Computed values

Compound, Space group, Theory, Result
HfZrAuC, R3m, DFT-r2SCAN, interband ε2 (0.5 eV) 72; interband ε2 (0.75 eV) 46; interband ε2 (1 eV) 26; interband ε2 (1.25 eV) 22; interband ε2 (1.5 eV) 25; interband ε2 (2 eV) 14
ZrCu2Zn9, P6/mmm, DFT-r2SCAN, plasma frequency 5.55 eV; rms Fermi velocity 8.18 ×10⁵ m/s; resistivity times mean free path 14.6 ×10⁻¹⁶ Ω m²; lowest plasma frequency 4.60 eV; highest plasma frequency 7.09 eV; resistivity times mean free path along best axis 9.76 ×10⁻¹⁶ Ω m²
PbTiF5, C2/c, r2SCAN+U, hole mass (along b) 5.4 m_e; hole mass (along c) 17 m_e
TaO2, I41/amd, DFT-r2SCAN, mean Bader basin volume (Ta) 10.1 Å³; mean Bader basin volume (O) 12.6 Å³